Calculated properties

[r2SCAN on HSE06 geometries] aluminium nitride, Ti_{Al}–Zr_{Al} pair, charge +1, spin 1/2, about Cs symmetry, nucleus: Al with 4 N at 1.87 to 1.90 Å, 3.16 Å from the atom with the most spin, mean of 2 alike: ²⁷Al quadrupolar coupling constant = 2.07 MHz, spin density integrated over the atom's Voronoi cell = 0.003 electrons